Relaxed structures from a DFT study of monolayer HfSe2 on a polar monolayer of CuBiP2Se6; √3×√3 on 1×1 cells, rotated by 30°, the polar layer strained to fit

They can include metastable forms, forms that only their symmetry keeps from distorting, and reference structures, such as a clean host or a free molecule. Many lattices were held, and may come from another functional.

A free-standing sheet (1 Bi, 1 Cu, 2 P and 6 Se atoms), relaxed in r2SCAN+rVV10:
10
Lattice="5.6225 -3.2462 0 5.6225 3.2462 0 0 0 18" pbc="T T F"
Se 5.316 -1.176 7.201
Se 1.946 -0.77 7.201
Se 3.983 1.945 7.201
P 0 0 7.792
Bi 7.497 0 8.688
P 0 0 10.066
Cu 3.748 0 10.281
Se 7.382 -2.12 10.801
Se 9.39 0.961 10.801
Se 5.718 1.159 10.801

A free-standing sheet (1 Bi, 1 Cu, 2 P and 6 Se atoms), relaxed in rev-vdW-DF2:
10
Lattice="5.601 -3.2338 0 5.601 3.2338 0 0 0 18" pbc="T T F"
Se 5.237 -1.139 7.184
Se 1.996 -0.732 7.184
Se 3.969 1.871 7.184
P 0 0 7.758
Bi 7.468 0 8.651
P 0 0 10.056
Cu 3.734 0 10.317
Se 7.354 -2.061 10.817
Se 9.31 0.931 10.817
Se 5.741 1.13 10.817

A free-standing sheet (1 Bi, 1 Cu, 3 Hf, 2 P and 12 Se atoms), loosely relaxed in rev-vdW-DF2:
19
Lattice="5.601 -3.2338 0 5.601 3.2338 0 0 0 24" pbc="T T F"
Se 5.837 -1.366 6.772
Se 9.466 -0.73 6.772
Se 7.101 2.095 6.772
P 7.468 0 7.34
Bi 3.734 0 8.235
P 7.468 0 9.639
Cu 0 0 9.934
Se 3.614 -2.055 10.409
Se 5.573 0.924 10.409
Se 2.014 1.131 10.409
Se 3.737 -2.157 14.057
Se 1.865 1.076 14.057
Se 5.601 1.081 14.057
Hf 0 0 15.644
Hf 3.734 0 15.637
Hf 7.468 0 15.636
Se 1.869 -1.079 17.221
Se 5.601 -1.076 17.221
Se 3.732 2.155 17.221

A free-standing sheet (1 Bi, 1 Cu, 3 Hf, 2 P and 12 Se atoms), loosely relaxed in rev-vdW-DF2:
19
Lattice="5.601 -3.2338 0 5.601 3.2338 0 0 0 24" pbc="T T F"
Se 5.837 -1.365 7.009
Se 9.465 -0.73 7.009
Se 7.102 2.095 7.009
P 7.468 0 7.58
Bi 3.734 0 8.472
P 7.468 0 9.878
Cu 0 0 10.147
Se 3.621 -2.059 10.642
Se 5.574 0.932 10.642
Se 2.007 1.127 10.642
Se 1.864 -1.076 13.827
Se 5.601 -1.082 13.827
Se 3.738 2.158 13.827
Hf 3.735 -2.155 15.413
Hf 1.867 1.077 15.413
Hf 5.6 1.079 15.413
Se 0 0 16.997
Se 3.734 0 16.994
Se 7.468 0 16.991

A free-standing sheet (1 Bi, 1 Cu, 3 Hf, 2 P and 12 Se atoms), loosely relaxed in rev-vdW-DF2:
19
Lattice="5.601 -3.2338 0 5.601 3.2338 0 0 0 24" pbc="T T F"
Se 5.838 -1.367 7.02
Se 9.467 -0.728 7.02
Se 7.099 2.095 7.02
P 7.468 0 7.586
Bi 3.734 0 8.482
P 7.468 0 9.883
Cu 0 0 10.233
Se 3.61 -2.048 10.658
Se 5.57 0.916 10.658
Se 2.022 1.132 10.658
Se 0 0 13.802
Se 3.734 0 13.812
Se 7.468 0 13.814
Hf 5.602 -1.076 15.393
Hf 9.333 -1.078 15.393
Hf 7.469 2.154 15.393
Se 3.736 -2.156 16.975
Se 1.866 1.077 16.975
Se 5.6 1.079 16.975

A free-standing sheet (1 Bi, 1 Cu, 3 Hf, 2 P and 12 Se atoms), loosely relaxed in rev-vdW-DF2:
19
Lattice="5.601 -3.2338 0 5.601 3.2338 0 0 0 24" pbc="T T F"
Se 5.837 -1.366 6.987
Se 9.467 -0.729 6.987
Se 7.1 2.095 6.987
P 7.468 0 7.553
Bi 3.734 0 8.449
P 7.468 0 9.85
Cu 0 0 10.188
Se 3.61 -2.05 10.624
Se 5.572 0.918 10.624
Se 2.02 1.133 10.624
Se 0 0 13.842
Se 3.734 0 13.85
Se 7.468 0 13.851
Hf 7.468 -2.155 15.432
Hf 5.602 1.077 15.432
Hf 9.334 1.078 15.432
Se 1.867 -1.078 17.013
Se 5.601 -1.078 17.013
Se 3.735 2.156 17.013

A free-standing sheet (1 Bi, 1 Cu, 3 Hf, 2 P and 12 Se atoms), loosely relaxed in rev-vdW-DF2:
19
Lattice="5.601 -3.2338 0 5.601 3.2338 0 0 0 24" pbc="T T F"
Se 5.839 -1.367 6.766
Se 9.467 -0.727 6.766
Se 7.099 2.095 6.766
P 7.468 0 7.334
Bi 3.734 0 8.224
P 7.468 0 9.633
Cu 0 0 9.961
Se 3.611 -2.05 10.404
Se 5.57 0.918 10.404
Se 2.021 1.131 10.404
Se 3.735 -2.156 14.06
Se 1.866 1.077 14.06
Se 5.601 1.079 14.06
Hf 1.867 -1.077 15.642
Hf 5.601 -1.078 15.642
Hf 3.735 2.156 15.642
Se 0 0 17.225
Se 3.734 0 17.224
Se 7.468 0 17.223

A free-standing sheet (1 Bi, 1 Cu, 3 Hf, 2 P and 12 Se atoms), relaxed in r2SCAN+rVV10:
19
Lattice="5.6225 -3.2462 0 5.6225 3.2462 0 0 0 24" pbc="T T F"
Se 5.859 -1.304 7.046
Se 9.445 -0.767 7.046
Se 7.187 2.07 7.046
P 7.497 0 7.635
Bi 3.748 0 8.525
P 7.497 0 9.911
Cu 0 0 10.146
Se 7.594 -2.09 10.642
Se 5.638 0.961 10.642
Se 9.258 1.13 10.642
Se 1.871 -1.08 13.839
Se 5.622 -1.086 13.839
Se 3.752 2.166 13.839
Hf 0 0 15.402
Hf 3.748 0 15.395
Hf 7.497 0 15.398
Se 3.746 -2.163 16.957
Se 1.876 1.083 16.957
Se 5.622 1.08 16.957

A free-standing sheet (1 Bi, 1 Cu, 3 Hf, 2 P and 12 Se atoms), loosely relaxed in rev-vdW-DF2:
19
Lattice="5.601 -3.2338 0 5.601 3.2338 0 0 0 24" pbc="T T F"
Se 3.874 -2.105 6.746
Se 1.841 0.931 6.746
Se 5.487 1.174 6.746
Cu 7.468 0 7.248
P 3.734 0 7.506
Bi 0 0 8.913
P 3.734 0 9.805
Se 8.969 -1.14 10.38
Se 5.73 -0.73 10.38
Se 7.705 1.87 10.38
Se 1.867 -1.078 14.089
Se 5.601 -1.078 14.089
Se 3.734 2.156 14.089
Hf 3.734 -2.156 15.672
Hf 1.867 1.078 15.672
Hf 5.601 1.078 15.672
Se 0 0 17.254
Se 3.734 0 17.253
Se 7.468 0 17.254

A free-standing sheet (1 Bi, 1 Cu, 3 Hf, 2 P and 12 Se atoms), loosely relaxed in rev-vdW-DF2:
19
Lattice="5.601 -3.2338 0 5.601 3.2338 0 0 0 24" pbc="T T F"
Se 3.874 -2.105 6.982
Se 1.841 0.932 6.982
Se 5.487 1.174 6.982
Cu 7.468 0 7.485
P 3.734 0 7.741
Bi 0 0 9.149
P 3.734 0 10.038
Se 8.97 -1.14 10.618
Se 5.73 -0.731 10.618
Se 7.704 1.87 10.618
Se 0 0 13.845
Se 3.734 0 13.858
Se 7.468 0 13.858
Hf 1.866 -1.076 15.437
Hf 5.6 -1.08 15.437
Hf 3.737 2.156 15.437
Se 7.469 -2.154 17.019
Se 5.602 1.077 17.019
Se 9.334 1.078 17.019

A free-standing sheet (1 Bi, 1 Cu, 3 Hf, 2 P and 12 Se atoms), loosely relaxed in rev-vdW-DF2:
19
Lattice="5.601 -3.2338 0 5.601 3.2338 0 0 0 24" pbc="T T F"
Se 3.874 -2.105 6.746
Se 1.841 0.931 6.746
Se 5.487 1.174 6.746
Cu 7.468 0 7.248
P 3.734 0 7.507
Bi 0 0 8.913
P 3.734 0 9.805
Se 8.969 -1.14 10.381
Se 5.73 -0.73 10.381
Se 7.705 1.87 10.381
Se 1.867 -1.078 14.089
Se 5.601 -1.078 14.089
Se 3.734 2.156 14.089
Hf 0 0 15.671
Hf 3.734 0 15.67
Hf 7.468 0 15.672
Se 3.734 -2.155 17.253
Se 1.867 1.077 17.253
Se 5.6 1.078 17.253

A free-standing sheet (1 Bi, 1 Cu, 3 Hf, 2 P and 12 Se atoms), loosely relaxed in rev-vdW-DF2:
19
Lattice="5.601 -3.2338 0 5.601 3.2338 0 0 0 24" pbc="T T F"
Se 3.873 -2.106 7.017
Se 1.841 0.932 7.017
Se 5.488 1.174 7.017
Cu 7.468 0 7.523
P 3.734 0 7.775
Bi 0 0 9.186
P 3.734 0 10.071
Se 8.969 -1.138 10.653
Se 5.732 -0.731 10.653
Se 7.703 1.869 10.653
Se 0 0 13.798
Se 3.734 0 13.822
Se 7.468 0 13.821
Hf 3.739 -2.155 15.397
Hf 1.865 1.073 15.397
Hf 5.598 1.082 15.397
Se 5.603 -1.077 16.98
Se 9.333 -1.076 16.98
Se 7.468 2.153 16.98

A free-standing sheet (1 Bi, 1 Cu, 3 Hf, 2 P and 12 Se atoms), loosely relaxed in rev-vdW-DF2:
19
Lattice="5.601 -3.2338 0 5.601 3.2338 0 0 0 24" pbc="T T F"
Se 3.872 -2.104 6.98
Se 1.843 0.933 6.98
Se 5.488 1.171 6.98
Cu 7.468 0 7.489
P 3.734 0 7.742
Bi 0 0 9.144
P 3.734 0 10.043
Se 8.976 -1.135 10.617
Se 5.731 -0.738 10.617
Se 7.697 1.873 10.617
Se 3.738 -2.158 13.85
Se 1.864 1.076 13.85
Se 5.601 1.082 13.85
Hf 5.602 -1.078 15.436
Hf 9.335 -1.077 15.436
Hf 7.467 2.155 15.436
Se 0 0 17.019
Se 3.734 0 17.014
Se 7.468 0 17.017

A free-standing sheet (1 Bi, 1 Cu, 3 Hf, 2 P and 12 Se atoms), relaxed in r2SCAN+rVV10:
19
Lattice="5.6225 -3.2462 0 5.6225 3.2462 0 0 0 24" pbc="T T F"
Se 3.842 -2.087 7.034
Se 1.894 0.962 7.034
Se 5.509 1.124 7.034
Cu 7.497 0 7.558
P 3.748 0 7.768
Bi 0 0 9.144
P 3.748 0 10.045
Se 9.067 -1.171 10.633
Se 5.697 -0.774 10.633
Se 7.726 1.946 10.633
Se 3.753 -2.167 13.846
Se 1.87 1.08 13.846
Se 5.623 1.087 13.846
Hf 0 0 15.411
Hf 3.748 0 15.404
Hf 7.497 0 15.401
Se 1.877 -1.083 16.964
Se 5.622 -1.079 16.964
Se 3.746 2.162 16.964

A free-standing sheet (1 Bi, 1 Cu, 3 Hf, 2 P and 12 Se atoms), relaxed in rev-vdW-DF2:
19
Lattice="5.601 -3.2338 0 5.601 3.2338 0 0 0 24" pbc="T T F"
Se 5.837 -1.363 7.046
Se 9.464 -0.731 7.046
Se 7.103 2.094 7.046
P 7.468 0 7.62
Bi 3.734 0 8.509
P 7.468 0 9.92
Cu 0 0 10.167
Se 3.626 -2.061 10.678
Se 5.573 0.937 10.678
Se 2.003 1.124 10.678
Se 5.602 -1.083 13.788
Se 9.339 -1.075 13.788
Se 7.464 2.157 13.788
Hf 0 0 15.375
Hf 3.734 0 15.368
Hf 7.468 0 15.374
Se 3.732 -2.154 16.954
Se 1.87 1.079 16.954
Se 5.6 1.075 16.954

A free-standing sheet (1 Bi, 1 Cu, 3 Hf, 2 P and 12 Se atoms), relaxed in rev-vdW-DF2:
19
Lattice="5.601 -3.2338 0 5.601 3.2338 0 0 0 24" pbc="T T F"
Se 3.87 -2.104 7.034
Se 1.844 0.934 7.034
Se 5.488 1.17 7.034
Cu 7.468 0 7.547
P 3.734 0 7.795
Bi 0 0 9.198
P 3.734 0 10.097
Se 8.978 -1.134 10.673
Se 5.731 -0.741 10.673
Se 7.695 1.874 10.673
Se 3.74 -2.158 13.79
Se 1.862 1.074 13.79
Se 5.6 1.084 13.79
Hf 0 0 15.381
Hf 3.734 0 15.373
Hf 7.468 0 15.367
Se 1.87 -1.08 16.956
Se 5.602 -1.074 16.956
Se 3.731 2.155 16.956

A free-standing sheet (1 Bi, 1 Cu, 2 P and 6 Se atoms), relaxed in optB86b-vdW:
10
Lattice="5.5927 -3.229 0 5.5927 3.229 0 0 0 18" pbc="T T F"
Se 5.227 -1.134 7.188
Se 1.997 -0.731 7.188
Se 3.961 1.865 7.188
P 0 0 7.758
Bi 7.457 0 8.658
P 0 0 10.053
Cu 3.728 0 10.274
Se 7.347 -2.061 10.815
Se 9.297 0.935 10.815
Se 5.727 1.126 10.815

A free-standing sheet (1 Bi, 1 Cu, 3 Hf, 2 P and 12 Se atoms), relaxed in optB86b-vdW:
19
Lattice="5.5927 -3.229 0 5.5927 3.229 0 0 0 24" pbc="T T F"
Se 5.826 -1.364 7.047
Se 9.454 -0.73 7.047
Se 7.091 2.095 7.047
P 7.457 0 7.618
Bi 3.728 0 8.513
P 7.457 0 9.917
Cu 0 0 10.125
Se 3.625 -2.061 10.674
Se 5.565 0.941 10.674
Se 1.995 1.12 10.674
Se 5.594 -1.081 13.782
Se 9.325 -1.073 13.782
Se 7.452 2.154 13.782
Hf 0 0 15.371
Hf 3.728 0 15.364
Hf 7.457 0 15.37
Se 3.727 -2.151 16.953
Se 1.867 1.077 16.953
Se 5.592 1.074 16.953

A free-standing sheet (1 Bi, 1 Cu, 3 Hf, 2 P and 12 Se atoms), relaxed in optB86b-vdW:
19
Lattice="5.5927 -3.229 0 5.5927 3.229 0 0 0 24" pbc="T T F"
Se 3.859 -2.103 7.034
Se 1.842 0.938 7.034
Se 5.484 1.165 7.034
Cu 7.457 0 7.587
P 3.728 0 7.794
Bi 0 0 9.188
P 3.728 0 10.093
Se 8.963 -1.129 10.666
Se 5.726 -0.74 10.666
Se 7.681 1.869 10.666
Se 3.735 -2.155 13.786
Se 1.859 1.072 13.786
Se 5.592 1.083 13.786
Hf 0 0 15.38
Hf 3.728 0 15.371
Hf 7.457 0 15.366
Se 5.593 -1.073 16.957
Se 9.318 -1.078 16.957
Se 7.46 2.15 16.957
